CH2CH2OH adsorbed on Ru(0001) precovered with 1.9 (Cp) per nm², 1.59 nm² cell by rev-vdW-DF2 => intra-adsorbate O–H bond length 0.98 angstrom